At the PET-OMAD-S (machine-learned potential) level, TaTi7Si8 in Pmmm shows a bulk modulus of 136 GPa.
According to LDA, AlBN2 in Amm2 (at a pressure of 1 GPa) has a cell volume per atom of 10 Å³ per atom.
According to MACE-MPA-0 (machine-learned potential), an ultrathin sheet of Sb2SeTe2 (remark: without LO-TO splitting) has a highest Γ-point phonon frequency of 188 cm⁻¹.
According to PET-OMAD-S (machine-learned potential), LuIn3 in Pm-3m (remark: without LO-TO splitting) has a highest Γ-point phonon frequency of 136 cm⁻¹.
According to PBE+U, Eu3Au14Bi in P3m1 has an a-axis lattice constant of 5.630 angstrom and a unit cell dimension c of 14.03 angstrom.
According to MACE-MPA-0 (machine-learned potential), Ir2Co5Ni in C2/m has a bulk modulus of 237 GPa.
At the r2SCAN level, CrFePbO5 in C2/m shows a net spin moment of 0.5 μB/atom.
According to PBEsol, TaW2Mo3 in Pm (uniaxially strained by +1.5% along [100]) has an a-axis lattice constant of 2.784 angstrom, a b lattice parameter of 4.442 angstrom, a unit cell dimension c of 7.710 angstrom, a mass density of 14.57 g/cm3, an average nearest-neighbour interatomic distance of 2.701 angstrom and a distance from molybdenum to the closest atom in its first coordination shell of 2.676 angstrom.